Task: estimate the PBE result for ZnMgO2 [P3m1] (ordered, space group P3m1, 50% unlike pairs).
Answer: energy relative to the P3m1 ordering with 33% unlike pairs -2.435 meV per atom

Task: estimate the PBEsol+U result for Zn2MgO3 [P3m1] (ordered, space group P3m1, 17% unlike pairs) (remark: doubtful: it includes the strain energy of another functional's geometry).
Answer: energy relative to the P3m1 ordering with 33% unlike pairs 2.165 meV per atom

Task: estimate the PET-OMAD-S (machine-learned potential) result for AlGa2N3 [P3m1] (ordered, space group P3m1, 17% unlike pairs).
Answer: energy relative to the P3m1 ordering with 33% unlike pairs -0.190 meV per atom

Q: What does PET-OMat-S (machine-learned potential) give for Cd3Se2Te [P3m1] (P3m1 order with 17% unlike pairs)?
A: The energy relative to the P3m1 ordering with 33% unlike pairs is -0.537 meV per atom.

Q: What does PBEsol give for AlGa2P3 [P6_3mc]?
A: The energy relative to the P3m1 ordering with 33% unlike pairs is 0.037 meV per atom.

Q: What does PBE give for Zn2CdSe3 [P3m1] (ordered, space group P3m1, 17% unlike pairs)?
A: The energy relative to the P3m1 ordering with 33% unlike pairs is -0.188 meV per atom.

Q: What does SevenNet-0 (machine-learned potential) give for AlGaN2 [P3m1] (ordered, space group P3m1, 50% unlike pairs)?
A: The energy relative to the P3m1 ordering with 33% unlike pairs is 0.543 meV per atom.

Task: estimate the PET-MAD-S 1.6 (machine-learned potential) result for Al2GaN3 [P6_3mc].
Answer: energy relative to the P3m1 ordering with 33% unlike pairs 0.113 meV per atom

Q: What does r2SCAN give for InAlGaP3 [P1]?
A: The energy relative to the P3m1 ordering with 33% unlike pairs is -10.54 meV per atom.

Task: estimate the PET-OMAD-S (machine-learned potential) result for SnSiGe2 [P3m1] (ordered, space group P3m1, 17% unlike pairs).
Answer: energy relative to the P3m1 ordering with 33% unlike pairs -1.394 meV per atom

Task: estimate the PBE result for ZnCd2Te3 [P3m1] (ordered, space group P3m1, 17% unlike pairs).
Answer: energy relative to the P3m1 ordering with 33% unlike pairs 0.076 meV per atom

Task: estimate the PBE+D3(BJ) result for InAlSb2 [P3m1] (P3m1 order with 17% unlike pairs) (remark: doubtful: it includes the strain energy of another functional's geometry).
Answer: energy relative to the P3m1 ordering with 33% unlike pairs 0.984 meV per atom

Q: What does r2SCAN give for Ga2PAs [P3m1] (ordered, space group P3m1, 17% unlike pairs) (remark: doubtful: it includes the strain energy of another functional's geometry)?
A: The energy relative to the P3m1 ordering with 33% unlike pairs is -0.165 meV per atom.

Q: What does PET-OMAD-S+D3(BJ) (machine-learned potential) give for Cd3SeTe2 [P3m1] (ordered, space group P3m1, 17% unlike pairs)?
A: The energy relative to the P3m1 ordering with 33% unlike pairs is -1.345 meV per atom.

Q: What does PBEsol give for Cd2SSe [P3m1] (ordered, space group P3m1, 50% unlike pairs)?
A: The energy relative to the P3m1 ordering with 33% unlike pairs is 0.302 meV per atom.

Q: What does Stillinger-Weber (force field) give for Zn3S2Se [P3m1] (ordered, space group P3m1, 17% unlike pairs)?
A: The energy relative to the P3m1 ordering with 33% unlike pairs is -1.262 meV per atom.

Task: estimate the PET-OMAD-S (machine-learned potential) result for Ga3PAs2 [P3m1] (P3m1 order with 17% unlike pairs).
Answer: energy relative to the P3m1 ordering with 33% unlike pairs 0.108 meV per atom

Task: estimate the GFN1-xTB (tight binding) result for In3P2As [P3m1] (ordered, space group P3m1, 17% unlike pairs).
Answer: energy relative to the P3m1 ordering with 33% unlike pairs 2.071 meV per atom

Q: What does MS2 give for NbTaC [P3m1] (ordered, space group P3m1, 50% unlike pairs) (remark: doubtful: it includes the strain energy of another functional's geometry)?
A: The energy relative to the P3m1 ordering with 33% unlike pairs is -1.737 meV per atom.

Task: estimate the PET-MAD-S 1.6+D3(BJ) (machine-learned potential) result for HgCdS2 [P3m1] (ordered, space group P3m1, 17% unlike pairs).
Answer: energy relative to the P3m1 ordering with 33% unlike pairs -0.555 meV per atom

Task: estimate the PBE result for Zn2CuO3 [P6_3mc].
Answer: energy relative to the P3m1 ordering with 33% unlike pairs 1.224 meV per atom

Q: What does LDA give for BiNaTeSe [P3m1] (ordered, space group P3m1, 17% unlike pairs) (remark: doubtful: it includes the strain energy of another functional's geometry)?
A: The energy relative to the P3m1 ordering with 33% unlike pairs is -2.500 meV per atom.

Q: What does PBEsol give for GaAlAs2 [P3m1] (P3m1 order with 50% unlike pairs)?
A: The energy relative to the P3m1 ordering with 33% unlike pairs is 0.633 meV per atom.